The reaction AsH3(g) + H* → AsH2* + H2(g) (exchange with a surface group; the two bonds swap partners) at a surface Si atom on Si(110) surface covered with adsorbed hydrogen (1.25 nm² simulation cell) was studied in transition-state theory on r2SCAN+rVV10 (remark: not checked against measurements), where its log10(rate/s⁻¹) per free site from the gas at 1 Torr, 400 °C equals -11.4, its log10(rate/s⁻¹) per free site from the gas at 1 Torr, 600 °C equals -8.0, its log10(rate/s⁻¹) per free site from the gas at 1 Torr, 800 °C equals -5.9 and its log10(rate/s⁻¹) per free site from the gas at 1 Torr, 1000 °C equals -4.3.
The etch step (*O)2SiF2 + H2O(g) → (*O)SiF2(OH) + *OH (H2O breaking the Si-O back bond; once the site has reacted with 1 HF) on hydroxylated α-cristobalite SiO2(101) with 4.9 single silanols per nm² (in-plane supercell area: 1.63 nm2) was studied in transition-state theory on HSE06-D3(BJ)//r2SCAN+rVV10 (remark: r2SCAN+rVV10 missed its lab check on barriers; a higher saddle may lie on the way), where its log10(rate/s⁻¹) per free site, from the gas at 1 Torr and 25 °C equals -10.4, its log10(rate/s⁻¹) per free site, from the gas at 1 Torr and 250 °C equals -5.3, its log10(rate/s⁻¹) per free site, from the gas at 1 Torr and 600 °C equals -2.4, its log10 k_ads→TS (s⁻¹) at 25 °C, adsorbed state as reactant equals -10.3, its log10 k_ads→TS (s⁻¹) at 250 °C, adsorbed state as reactant equals -0.7 and its log10 k_ads→TS (s⁻¹) at 600 °C, adsorbed state as reactant equals 4.4.
Within transition-state theory on RPBE//r2SCAN+rVV10, the etch step (*Ge)(*GeH)2GeH + H2O(g) → (*Ge)(*GeH)GeH(OH) + *GeH2 (H2O breaking the Ge-Ge chain bond) on Ge(110), with one H on each top Ge atom (1.36 nm² cell) (remark: r2SCAN+rVV10 missed its lab check on barriers) is found to have a log10(r/s⁻¹) for barrier crossing per vacant site from the gas at 1 Torr and 25 °C of -33.0, a log10(r/s⁻¹) for barrier crossing per vacant site from the gas at 1 Torr and 250 °C of -17.8 and a log10(r/s⁻¹) for barrier crossing per vacant site from the gas at 1 Torr and 600 °C of -9.5.
The etch step F2(g) → F (on its neighbour Si and a further Si) + F (on its neighbour Si), with the surface's Si-Si parted (the first reaction of F2 near the Ge-Si dimer bond of (*Si)2(*SiF)GeF) on Si0.5Ge0.5(100)-(2×1) surface, each dimer atom capped by one F (initial Ge site coordination: 1 F at 1.74 Å + 3 Si at 2.40/2.41/2.46 Å, A_cell = 1.22 nm²) was studied in transition-state theory on rev-vdW-DF2//r2SCAN+rVV10 (remark: r2SCAN+rVV10 missed its lab check on barriers; another bond may react more easily; one random arrangement of the alloy; the saddle may be that of another motion), where its log10(rate/s⁻¹) per free site, from the gas at 1 Torr and 25 °C equals 4.3, its log10(rate/s⁻¹) per free site, from the gas at 1 Torr and 250 °C equals 3.9 and its log10(rate/s⁻¹) per free site, from the gas at 1 Torr and 600 °C equals 3.9.
Within transition-state theory on RPBE//r2SCAN+rVV10, the reaction NH2(g) + H* → NH3(g) (abstraction by a radical) at a surface Si atom on H-covered 4H-SiC(0001) (0.98 nm² cell) (remark: r2SCAN+rVV10 missed its lab check on barriers) is found to have a log10(r/s⁻¹) per free site from the gas at 1 Torr and 1100 °C of 3.8, a log10(r/s⁻¹) per free site from the gas at 1 Torr and 1350 °C of 3.9 and a log10(r/s⁻¹) per free site from the gas at 1 Torr and 1600 °C of 4.1.
Within transition-state theory on r2SCAN+rVV10, the reaction N-Hf(NH2)(NEtMe)2* + NH3 → N-Hf(NH2)2(NEtMe)* + HNEtMe (co-reactant's ligand exchange; following N-H* + Hf(NEtMe)4 → N-Hf(NEtMe)3* + HNEtMe and then N-Hf(NEtMe)3* + NH3 → N-Hf(NH2)(NEtMe)2* + HNEtMe; the grafted Hf is bonded to one NH and one NH2 of the surface) on β-Si3N4 (0001) surface with NH2 and NH densities of 6.0 and 6.0 nm⁻², respectively (1.50 nm² simulation cell) (remark: this method missed its lab check on barriers; the products lie above the transition state) is found to have a log10(rate/s⁻¹) per free site from the gas at 1 Torr, 100 °C of -1.0, a log10(rate/s⁻¹) per free site from the gas at 1 Torr, 200 °C of -0.4, a log10(rate/s⁻¹) per free site from the gas at 1 Torr, 300 °C of 0.1, a log10(rate/s⁻¹) per free site from the gas at 1 Torr, 400 °C of 0.4, a log10 k_ads→TS (k in s⁻¹) at 100 °C of 2.4 and a log10 k_ads→TS (k in s⁻¹) at 200 °C of 4.6.